formula & space group & system & method & remark & result \\
\hline
SnCdGe$_2$O$_7$ & No. 74 & - & HISS & - & theoretical widest gap in the density of states around E$_F$ 3.802 eV; theoretical occupied-unoccupied gap 3.802 eV \\
InSbGeTe4 & R3m & sheet, 1 layer & r2SCAN meta-GGA & - & theoretical band gap E$_g$ 0.5 eV \\
GaFe$_7$ & No. 139 & V$_{\mathrm{Ga}}^{×}$ center, 32-atom cell & r2SCAN meta-GGA & - & average outward displacement of the defect's nearest neighbors -0.136 Å; displacement d$_{max}$ of the most displaced host atom 0.136 Å \\
(010) Pb$_3$SSe$_2$ surface & No. 11 & 4.3 Å film & HSE06 hybrid DFT & - & γ$_{surf}$ 0.2 J/m^2 \\
Cd2Hg3STe4 & Cm & - & Stillinger-Weber (force field) & - & mean atomic volume 32 A^3/atom \\
(010) Sc$_2$Fe$_2$CSn$_2$ surface & No. 12 & 5.1 Å film & r2SCAN+rVV10 & - & magnetic moment 0.6 μB per atom \\
Mg3S2Se & Cc & neutral Mg vacancy (site 3 of 3), 48-atom cell, from the pure elements & WC & doubtful: it includes the strain energy of another functional's geometry & E$_{form}$ 5.8 eV \\
tI32-BaGe$_3$ & - & La$_{\mathrm{Ba}}$ center (12-fold site), 1 in 8 & r2SCAN meta-GGA & - & ΔE$_{sub}$ -0.5 eV \\
TiHf$_6$C$_5$N$_2$ & No. 8 & V$_{\mathrm{Hf}}^{×}$ center (site 4 of 6), 42-atom cell, from the pure elements & r2SCAN meta-GGA & - & E$_{form}$ 8.9 eV \\
SnInAg & No. 216 & - & HSE06 hybrid DFT & doubtful & density of states N(E) averaged over approximately E$_F$ ± 0.4 eV 0.278 states/eV per atom \\
AlTiN$_2$ & No. 122 & Ga$_{\mathrm{Al}}$ center, 1 in 8 & r2SCAN meta-GGA & - & density of states N(E) averaged over approximately E$_F$ ± 0.4 eV 0.521 states/eV per atom \\
CoIr$_2$Ru$_3$ & No. 164 & Pt$_{\mathrm{Ir}}$ center, 5.56% Pt & DFT (PBEsol) & doubtful & total spin moment per cell 11 Bohr magnetons \\
Hf2S & P63/mmc & Te substituting for S, 1 in 8 & DFT (PBEsol) & - & density of states N(E) averaged over approximately E$_F$ ± 0.4 eV 0.469 states/eV per atom \\
YScAg4 & P4/mmm & (101) surface, 10.0 Å film & DFT (PBEsol) & - & E$_{vac}$ − E$_F$ 4.3 eV \\
Zr3PdZn2 & P4/mmm & neutral Zn vacancy, 24-atom cell, from the pure elements & HSE06 hybrid DFT & doubtful: it includes the strain energy of another functional's geometry & E$_{form}$ 1.7 eV \\
Sn4PtS8Se2 & P3m1 & - & r2SCAN+D3(BJ) & - & ΔE$_f$ -0.6 eV/atom \\